DFT results

With LAK on r2SCAN geometries, we obtain for a Zn atom (bonded to 4 O at 1.91 to 2.08 Å) in low-density a-InGaZnO₄ model with ρ = 4.75 g·cm⁻³ (pristine structure from quench run 6) (remark: such values missed their lab check; a learned potential made the glass) a quadrupole coupling C_Q of ⁶⁷Zn of -19.1 MHz. With HSE06 on r2SCAN geometries, we obtain for a Zn atom (bonded to 4 O; to 5 O without the defect; 3.15 Å from the defect) at an O vacancy holding one H (charge -1; as H on metal; the missing O was bonded to 3 Ga; nearest metals Ga at 1.9 Å, Ga at 1.9 Å, Ga at 2.3 Å, Zn at 3.2 Å and Ga at 3.3 Å) in non-crystalline Ga-Zn oxide of metal composition Ga:Zn = 2:1 (remark: such values missed their lab check; a learned potential made the glass; metals trap two of the electrons, and in HSE06 such forms are almost never as stable as charge +1) a quadrupole coupling C_Q of ⁶⁷Zn of -23.0 MHz. With DFT-r2SCAN, we obtain for a Zn atom (bonded to 5 O at 1.86 to 2.31 Å) in amorphous In-Ga-Zn oxide (In:Ga:Zn = 1:2:1) (defect-free, quenched sample 1) (remark: such values missed their lab check; a learned potential made the glass) a quadrupole coupling C_Q of ⁶⁷Zn of -27.2 MHz and a field-gradient asymmetry η of 0.44. With HSE06 on r2SCAN geometries, we obtain for a Zn atom (bonded to 4 O; 3.19 Å from the defect) at interstitial H (charge -1; as H on metal; nearest metals Zn at 1.6 Å, Zn at 1.7 Å, Zn at 2.7 Å, Zn at 2.7 Å and Zn at 2.8 Å) in non-crystalline In-Zn oxide of metal composition In:Zn = 1:5 (remark: such values missed their lab check; a learned potential made the glass; usually not the lowest form at this charge) a quadrupole coupling C_Q of ⁶⁷Zn of 18.5 MHz. Calculations on a Zn atom (bonded to 5 O; 3.68 Å from the defect) at an O vacancy (charge 0; the missing O was bonded to 4 In; nearest metals In at 1.8 Å, In at 2.0 Å, In at 2.8 Å, In at 2.8 Å and In at 3.7 Å) in amorphous In-Zn oxide (In:Zn = 5:1) with LAK on r2SCAN geometries (remark: such values missed their lab check; a learned potential made the glass; the structure isn't a minimum in HSE06; it may ionize in a larger cell; includes a lasting rearrangement of the glass) yield a quadrupole coupling C_Q of ⁶⁷Zn of -28.0 MHz. With HSE06 on r2SCAN geometries, we obtain for a Zn atom (bonded to 4 O; 2.62 Å from the defect) at interstitial H (charge +1; as a hydroxyl; nearest metals Zn at 2.4 Å, Zn at 2.5 Å, Zn at 2.5 Å, Zn at 2.6 Å and Zn at 2.6 Å) in amorphous Ga-Zn oxide (Ga:Zn = 1:5) (remark: such values missed their lab check; a learned potential made the glass) a quadrupole coupling C_Q of ⁶⁷Zn of 29.3 MHz. With HSE06 on r2SCAN geometries, we obtain for a Zn atom (bonded to 5 O; 2.54 Å from the defect) at interstitial H (charge -1; as a hydroxyl; nearest metals Ga at 2.4 Å, Ga at 2.5 Å, Zn at 2.5 Å, Ga at 2.7 Å and Ga at 2.9 Å) in non-crystalline Ga-Zn oxide of metal composition Ga:Zn = 1:1 (remark: such values missed their lab check; a learned potential made the glass; metals trap two of the electrons, and in HSE06 such forms are almost never as stable as charge +1; includes a lasting rearrangement of the glass) a quadrupole coupling C_Q of ⁶⁷Zn of -16.2 MHz. With HSE06 on r2SCAN geometries, we obtain for a Zn atom (bonded to 4 O; 3.62 Å from the defect) (the lower in coupling of 2 such) at interstitial H (charge +1; as a hydroxyl; nearest metals Zn at 2.2 Å, Zn at 2.4 Å, Zn at 2.4 Å, Ga at 2.6 Å and Zn at 2.8 Å) in a-In–Ga–Zn–O with cation ratio In:Ga:Zn = 1:3:6 (remark: such values missed their lab check; a learned potential made the glass; includes a lasting rearrangement of the glass; the sign means little, as η is near 1) a quadrupole coupling C_Q of ⁶⁷Zn of 26.5 MHz. With DFT-r2SCAN, we obtain for a Zn atom (bonded to 4 O; 3.51 Å from the defect) at interstitial H (charge -1; as a hydroxyl; nearest metals Ga at 2.3 Å, Zn at 2.4 Å, Zn at 2.5 Å, Zn at 2.5 Å and In at 3.1 Å) in a-In–Ga–Zn–O with cation ratio In:Ga:Zn = 1:1:2 (remark: such values missed their lab check; a learned potential made the glass; it may ionize in a larger cell; metals trap two of the electrons, and in HSE06 such forms are almost never as stable as charge +1) a quadrupole coupling C_Q of ⁶⁷Zn of 14.6 MHz and a field-gradient asymmetry η of 0.71. With LAK on r2SCAN geometries, we obtain for a Zn atom (bonded to 4 O; 3.56 Å from the defect) at an O vacancy holding one H (charge -1; as H on metal; the missing O was bonded to 1 Ga and 2 Zn; nearest metals Zn at 1.6 Å, Zn at 1.7 Å, Zn at 2.1 Å, Zn at 2.2 Å and Zn at 3.3 Å) in a-In–Ga–Zn–O with cation ratio In:Ga:Zn = 1:1:4 (remark: such values missed their lab check; a learned potential made the glass; it may ionize in a larger cell; metals trap two of the electrons, and in HSE06 such forms are almost never as stable as charge +1; includes a lasting rearrangement of the glass) a quadrupole coupling C_Q of ⁶⁷Zn of 14.2 MHz. Calculations on a Zn atom (bonded to 4 O; 3.48 Å from the defect) at an O vacancy (charge +2; the missing O was bonded to 1 In, 1 Ga and 1 Zn; nearest metals In at 2.8 Å, Zn at 2.9 Å, Ga at 3.1 Å, In at 3.3 Å and Ga at 3.5 Å) in a-In–Ga–Zn–O with cation ratio In:Ga:Zn = 2:3:1 with DFT-r2SCAN (remark: such values missed their lab check; a learned potential made the glass; includes a lasting rearrangement of the glass) yield a quadrupole coupling C_Q of ⁶⁷Zn of 20.5 MHz and a field-gradient asymmetry η of 0.43. With DFT-r2SCAN, we obtain for a Zn atom (bonded to 4 O at 1.91 to 2.03 Å) (the highest in coupling of 3 such) in amorphous In-Zn oxide (In:Zn = 1:1) (defect-free, quenched sample 1) (remark: such values missed their lab check; a learned potential made the glass; the sign means little, as η is near 1) a quadrupole coupling C_Q of ⁶⁷Zn of 15.4 MHz and a field-gradient asymmetry η of 0.95.